| Compound | Space group | Method | Result |
|---|---|---|---|
| Ta3C | Pmmn | r2SCAN meta-GGA | ωp 3.87 eV; root mean square (RMS) electron velocity on the Fermi surface 4.89 ×10⁵ m/s; λ × ρ0 16.9 ×10⁻¹⁶ Ω m²; min. plasma freq. 2.86 eV; maximum Drude plasma frequency 4.94 eV; ρ × λ (best axis) 10.7 ×10⁻¹⁶ Ω m² |
| La2CuIn2 | C2/m, #12 | r2SCAN meta-GGA | ωp 2.23 eV; root mean square (RMS) electron velocity on the Fermi surface 2.38 ×10⁵ m/s; λ × ρ0 26.4 ×10⁻¹⁶ Ω m²; min. plasma freq. 1.92 eV; maximum Drude plasma frequency 2.64 eV; ρ × λ (best axis) 20.2 ×10⁻¹⁶ Ω m² |
| ordered Sn2Se0.5S2.5 | C2/m, #12 | r2SCAN+rVV10 | ωp 2.87 eV; root mean square (RMS) electron velocity on the Fermi surface 5.53 ×10⁵ m/s; λ × ρ0 36.4 ×10⁻¹⁶ Ω m²; min. plasma freq. 1.12 eV; maximum Drude plasma frequency 3.84 eV; ρ × λ (best axis) 21.0 ×10⁻¹⁶ Ω m² |
| RhPdB | C2/m, #12 | r2SCAN meta-GGA | ωp 5.02 eV; root mean square (RMS) electron velocity on the Fermi surface 5.02 ×10⁵ m/s; λ × ρ0 10.3 ×10⁻¹⁶ Ω m²; min. plasma freq. 4.55 eV; maximum Drude plasma frequency 5.43 eV; ρ × λ (best axis) 8.27 ×10⁻¹⁶ Ω m² |
| Sc4Rh2Cu | R-3m, #166 | r2SCAN meta-GGA | ωp 4.05 eV; root mean square (RMS) electron velocity on the Fermi surface 4.36 ×10⁵ m/s; λ × ρ0 13.6 ×10⁻¹⁶ Ω m²; min. plasma freq. 3.87 eV; maximum Drude plasma frequency 4.13 eV; ρ × λ (best axis) 13.1 ×10⁻¹⁶ Ω m² |
| TaWS4 | Cmm2 | r2SCAN+rVV10 | ωp 2.14 eV; root mean square (RMS) electron velocity on the Fermi surface 3.19 ×10⁵ m/s; λ × ρ0 34.7 ×10⁻¹⁶ Ω m²; min. plasma freq. 0.67 eV; maximum Drude plasma frequency 2.89 eV; ρ × λ (best axis) 18.7 ×10⁻¹⁶ Ω m² |
| LaMg5Ge2 | Immm, #71 | r2SCAN meta-GGA | ωp 3.29 eV; root mean square (RMS) electron velocity on the Fermi surface 5.39 ×10⁵ m/s; λ × ρ0 26.7 ×10⁻¹⁶ Ω m²; min. plasma freq. 2.11 eV; maximum Drude plasma frequency 4.02 eV; ρ × λ (best axis) 19.9 ×10⁻¹⁶ Ω m² |
| Au2NbVS4 | P-6m2 | r2SCAN meta-GGA | ωp 0.40 eV; root mean square (RMS) electron velocity on the Fermi surface 1.85 ×10⁵ m/s; λ × ρ0 623 ×10⁻¹⁶ Ω m²; min. plasma freq. 0.39 eV; maximum Drude plasma frequency 0.42 eV; ρ × λ (best axis) 614 ×10⁻¹⁶ Ω m² |
| BaCuZn2 | R3m, #160 | r2SCAN meta-GGA | ωp 5.14 eV; root mean square (RMS) electron velocity on the Fermi surface 6.86 ×10⁵ m/s; λ × ρ0 14.5 ×10⁻¹⁶ Ω m²; min. plasma freq. 2.82 eV; maximum Drude plasma frequency 5.97 eV; ρ × λ (best axis) 11.3 ×10⁻¹⁶ Ω m² |
| Sr6Pd2N | P21/c, #14 | r2SCAN meta-GGA | ωp 1.81 eV; root mean square (RMS) electron velocity on the Fermi surface 2.94 ×10⁵ m/s; λ × ρ0 47.6 ×10⁻¹⁶ Ω m²; min. plasma freq. 1.63 eV; maximum Drude plasma frequency 2.11 eV; ρ × λ (best axis) 37.9 ×10⁻¹⁶ Ω m² |
| Y7RhS5 | Cmcm, #63 | r2SCAN meta-GGA | ωp 2.64 eV; root mean square (RMS) electron velocity on the Fermi surface 3.71 ×10⁵ m/s; λ × ρ0 28.6 ×10⁻¹⁶ Ω m²; min. plasma freq. 1.49 eV; maximum Drude plasma frequency 3.45 eV; ρ × λ (best axis) 18.0 ×10⁻¹⁶ Ω m² |
| Ti6C2O2N | C2/m, #12 | r2SCAN meta-GGA | ωp 3.53 eV; root mean square (RMS) electron velocity on the Fermi surface 3.26 ×10⁵ m/s; λ × ρ0 14.3 ×10⁻¹⁶ Ω m²; min. plasma freq. 2.57 eV; maximum Drude plasma frequency 3.93 eV; ρ × λ (best axis) 11.6 ×10⁻¹⁶ Ω m² |
| FeZn5 | Cmmm, #65 | r2SCAN meta-GGA | ωp 4.53 eV; root mean square (RMS) electron velocity on the Fermi surface 6.43 ×10⁵ m/s; λ × ρ0 17.7 ×10⁻¹⁶ Ω m²; min. plasma freq. 2.11 eV; maximum Drude plasma frequency 5.36 eV; ρ × λ (best axis) 13.2 ×10⁻¹⁶ Ω m² |
| La2Cu3 | Cmce, #64 | r2SCAN meta-GGA | ωp 3.13 eV; root mean square (RMS) electron velocity on the Fermi surface 3.35 ×10⁵ m/s; λ × ρ0 17.7 ×10⁻¹⁶ Ω m²; min. plasma freq. 2.71 eV; maximum Drude plasma frequency 3.81 eV; ρ × λ (best axis) 13.0 ×10⁻¹⁶ Ω m² |
| Ni7Zn6Ge2 | Fd-3m, #227 | r2SCAN meta-GGA | ωp 3.21 eV; root mean square (RMS) electron velocity on the Fermi surface 3.35 ×10⁵ m/s; λ × ρ0 17.7 ×10⁻¹⁶ Ω m² |
| Ca2Ni7P4 | Pmn21, #31 | r2SCAN meta-GGA | ωp 1.94 eV; root mean square (RMS) electron velocity on the Fermi surface 1.85 ×10⁵ m/s; λ × ρ0 26.3 ×10⁻¹⁶ Ω m²; min. plasma freq. 1.27 eV; maximum Drude plasma frequency 2.68 eV; ρ × λ (best axis) 14.7 ×10⁻¹⁶ Ω m² |